gas-phase dissociation InCl2(dmae)⁺ (rearranged) → InCl(dmae) + Cl⁺, dmae: 2-dimethylaminoethoxo by ωB97M-V//ωB97X-D3(BJ) (remark: not checked against measurements) -> dissociation energy at 0 K 8.46 eV
B at the Ir/TiN coincidence phase boundary with (111) planes facing each other and Ti-terminated TiN, A = 1.02 nm² per solute, coincidence lattice of 16:13 surface meshes, azimuthal rotation 13.9°, TiN strained by 0.8% and 0.8% by RPBE (remark: the same calculation in r2SCAN missed its lab check; an idealized interface, with no sites tried inside the TiN; the conductor would break within itself first) -> Rice-Wang change in the work of separation per solute atom (negative if embrittling) (solute on the TiN fracture surface) 0.74 eV
polar orthorhombic (Pca21) Hf0.5Zr0.5O2 with Lu on 6.25% of the cation sites and compensating vacancies on 1.56% of the O sites, (111) film at +2% biaxial strain, one quasi-random Hf15Zr15Lu2O63 cell by HSE06 on r²SCAN+rVV10 geometries (remark: not checked against measurements) -> computed band gap (counting any defect levels) 4.97 eV
interstitial H2 in amorphous InGaZnO_x (In:Ga:Zn = 1:4:1) by r2SCAN (remark: a learned potential made the glass; not checked against measurements) -> standard deviation over sites beside voids of the lowest single-hop barrier (charge 0, H2 moves to another place) 0.53 eV, standard deviation over sites beside voids of the lowest single-hop barrier (charge 0, from H2 to one H on metal and a hydroxyl) 0.29 eV
β-Si3N4 (0001) slab with 6.0 surface NH2 and 6.0 surface NH per square nanometer, etch step (*N)2(*NH)Si(NH2) + HF(g) → (*N)(*NH)SiF(NH2) + *NH (HF breaking the Si-N back bond (to *N)), 1.50 nm² slab cell by rev-vdW-DF2//r²SCAN+rVV10 (remark: not checked against measurements) -> adsorption energy before reaction (negative if bound) -0.73 eV
a-InZnO (In:Zn = 1:5), O atom (bonded to 4 Zn; 2.78 Å from the defect) at interstitial H (charge -1; as H on metal; nearest metals Zn at 1.6 Å, Zn at 1.7 Å, Zn at 2.4 Å, Zn at 2.6 Å and Zn at 3.1 Å) by LAK on r²SCAN geometries (remark: such values missed their lab check; a learned potential made the glass; usually not the lowest form at this charge) -> quadrupole coupling C_Q of ¹⁷O 1.00 MHz
gas-phase dissociation AsH(OMe)⁻ → As(OMe)⁻ + H by ωB97M-V//ωB97X-D3(BJ) (remark: not checked against measurements) -> dissociation energy at 0 K 2.98 eV
SiO2(101) surface in the α-cristobalite phase with a silanol number of 4.9 OH/nm² (single silanols), etch step (*NH)(*O)2SiF + H2O(g) → (*NH)(*O)SiF(OH) + *OH (H2O breaking the Si-O back bond; NH in place of one of the site's O neighbours), A_cell = 1.63 nm² by HSE06-D3(BJ)//r²SCAN+rVV10 with a CCSD(T) cluster correction (remark: not checked against measurements) -> adsorption energy before reaction (negative if bound) -0.64 eV, reaction energy (from the separated reactants to the product) 0.08 eV
Σ9 (221)[1-10] symmetrical tilt grain boundary of face-centred cubic Ir by RPBE (remark: the same calculation in r2SCAN missed its lab check) -> grain boundary energy 1.180 J/m²
process e⁻ + CoF(NH2) → CoF + NH2⁻ (dissociative attachment, gas phase) by ωB97M-V//ωB97X-D3(BJ) (remark: not checked against measurements; a ground state's spin is unsure; spin-contaminated) -> thermochemical threshold energy at 0 K 2.77 eV
the reaction AlH(CH3)2F* + TiF3* → Al(CH3)2F* + TiHF3* on Al-terminated Al3Ti(110) by harmonic transition-state theory on RPBE//rev-vdW-DF2 -> log10 of the forward rate constant in s⁻¹ (200 °C, per site at unit coverages) 9.0, log10 of the forward rate constant in s⁻¹ (300 °C, per site at unit coverages) 9.6, log10 of the forward rate constant in s⁻¹ (400 °C, per site at unit coverages) 10.1, log10 of the backward rate constant in s⁻¹ (300 °C, per site at unit coverages) 8.1
two-atom system of uncharged Cl and Sr in free space, lowest state found, E(AB) − E(A) − E(B) by scalar-relativistic CCSD(T) (remark: not checked against measurements) -> interaction energy (0.2 Å apart) 11763.6 eV, interaction energy (0.35 Å apart) 3256.3 eV, interaction energy (0.4 Å apart) 2356.9 eV, interaction energy (0.45 Å apart) 1707.7 eV, interaction energy (0.5 Å apart) 1241.8 eV, interaction energy (0.6 Å apart) 710.6 eV